V_As–F complex near the Al2O3/cation-terminated In0.5Ga0.5As(001) interface, 4.9 Å deep in In0.5Ga0.5As, from interface 1 at its cation-terminated top (001) face bordering Al2O3 | HSE (remark: one site in one model; includes a wider rearrangement of the stack; not checked against measurements) | F passivation (binding) energy vs. interstitial F at 6.6 Å depth in In0.5Ga0.5As, EF − E_VBM = 0 in In0.5Ga0.5As, positive if bound: 2.38 eV | binding energy (positive if bound) relative to interstitial F 6.6 Å into the In0.5Ga0.5As, Fermi level at mid-gap of In0.5Ga0.5As: 2.02 eV | energy gained by moving F from an interstitial site 6.6 Å into In0.5Ga0.5As to the bound site, EF at the conduction-band edge of In0.5Ga0.5As: 1.69 eV